Computed values

r2SCAN+rVV10 predicts that the reaction PH3(g) + Cl* → PH2* + HCl(g) (exchange with a surface group; the two bonds swap partners) at a surface Si atom on chlorine-covered silicon (110) surface (in-plane supercell area 1.25 nm²) (remark: includes the strain of a crowded layer) has a transition-state interatomic distance of the P–Si bond made in the reaction of 2.31 Å, a transition-state interatomic distance of the H–Cl bond made in the reaction of 1.43 Å, a transition-state interatomic distance of the P–H bond broken in the reaction of 1.71 Å, a transition-state interatomic distance of the Si–Cl bond broken in the reaction of 3.40 Å and a lower bound on ν‡ (imaginary mode, absolute value) of 190 1/cm. r2SCAN+rVV10 predicts that the reaction PH3(g) + H* → PH2* + H2(g) (exchange with a surface group; the two bonds swap partners) at a surface Si atom on hydrogen-covered silicon (001)-2×1 surface with a single subsurface germanium atom immediately under the reacting site (in-plane supercell area 2.36 nm²) has a transition-state interatomic distance of the P–Si bond made in the reaction of 2.32 Å, a d(H–H) at the TS (bond formed) of 1.28 Å, a transition-state interatomic distance of the P–H bond broken in the reaction of 1.53 Å, a transition-state interatomic distance of the Si–H bond broken in the reaction of 1.80 Å and a lower bound on ν‡ (imaginary mode, absolute value) of 1367 1/cm.